{"compound": "WMoSe3Te", "space_group": "P2/m, monoclinic", "system": "ultrathin sheet, 1 layer", "method": "MACE-MPA-0+D3(BJ) (machine-learned potential)", "E_form [eV per atom]": -0.42}